Simulation summary

We ran r²SCAN + Boltzmann transport with a constant relaxation time on YAl in No. 221 (crystal structure from r2SCAN) (remark: this method missed its lab check on Hall coefficients for a constant mean free path) and found that its ordinary low-field Hall coefficient RH at 295 K (negative for electrons) is -7.17 ×10⁻¹⁰ m³/C.
We ran LAK + Boltzmann transport with a constant mean free path on Nb5Ga13 in No. 65 (at the r2SCAN equilibrium geometry, lattice constants ordered c < a < b) (remark: the same calculation in r2SCAN missed its lab check; so anisotropic that a polycrystal's value can lie far from the mean) and found that its weak-field ordinary Hall coefficient at 295 K with the magnetic field along the a axis is 7.76 ×10⁻¹⁰ m³/C, its weak-field ordinary Hall coefficient at 295 K with the magnetic field along the b axis is 8.00 ×10⁻¹⁰ m³/C, its ordinary weak-field Hall coefficient at 295 K with the field along the c axis (negative for electron-like carriers) is 7.80 ×10⁻¹⁰ m³/C and its 295 K ordinary Hall coeff. (low field, avg. over directions, − for electrons, + for holes) is 7.86 ×10⁻¹⁰ m³/C.
When Ni2B in No. 140 (crystal structure from r2SCAN) is calculated with HSE06 + Boltzmann transport with a constant mean free path (remark: the same calculation in r2SCAN missed its lab check), the weak-field ordinary Hall coefficient at 295 K with the magnetic field along the a axis is 0.661 ×10⁻¹⁰ m³/C, the ordinary weak-field Hall coefficient at 295 K with the field along the c axis (negative for electron-like carriers) is -0.420 ×10⁻¹⁰ m³/C and the 295 K ordinary Hall coeff. (low field, avg. over directions, − for electrons, + for holes) is 0.301 ×10⁻¹⁰ m³/C.
When TlCu6S4 in I4/mmm (r2SCAN structure) is calculated with r²SCAN + Boltzmann transport with a constant relaxation time (remark: this method missed its lab check on Hall coefficients for a constant mean free path; so anisotropic that a polycrystal's value can lie far from the mean), the weak-field ordinary Hall coefficient at 295 K with the magnetic field along the a axis is 2.77 ×10⁻¹⁰ m³/C, the ordinary weak-field Hall coefficient at 295 K with the field along the c axis (negative for electron-like carriers) is 4.99 ×10⁻¹⁰ m³/C and the 295 K ordinary Hall coeff. (low field, avg. over directions, − for electrons, + for holes) is 3.51 ×10⁻¹⁰ m³/C.